First-principles data

Q: What does r2SCAN meta-GGA give for Al₃Hf₃Ni₂Rh (#189)?
A: The interband ε2 at 0.5 eV is 40, the interband ε2 at 0.75 eV is 33, the interband ε2 at 1 eV is 19, the interband ε2 at 1.25 eV is 18, the interband ε2 at 1.5 eV is 20 and the interband ε2 at 2 eV is 30.

Q: What does r2SCAN meta-GGA give for FNbO₂ (#19)?
A: The electron effective mass m* is 1.60 m₀.

Q: What does HSE06 hybrid DFT give for Tl2ZnMnBr6 (I4)?
A: The calculated bandgap energy is 3.3 eV.

Task: estimate the r2SCAN+rVV10 result for TlAcTiS4 (P21/m).
Answer: energy above the hull (EAH) 32 meV atom⁻¹, cohesive energy (E_coh) 4.98 eV per atom, crystallographic density Dx 5.24 g cm⁻³ and formation enthalpy with spin-orbit coupling -1.612 eV per atom

Task: estimate the r2SCAN meta-GGA result for Co2Sb3Te (Pm).
Answer: real dielectric function ε1(633 nm) 18 and imaginary part of the dielectric function at 633 nm 22

Task: estimate the r2SCAN meta-GGA result for Al₃Ni₂Ta (#123).
Answer: calculated Eg^SOC 0.00 eV

Task: estimate the r2SCAN meta-GGA result for BaMg2CrN4 (Pmn21).
Answer: electron effective mass along the a axis 2.8 m₀, me*[001] 3.4 m₀ and effective electron mass in the b direction 6.3 m₀

Q: What does r2SCAN+rVV10 give for AmS₂Tl (#166)?
A: The magnetic moment is 0.0 μB/atom.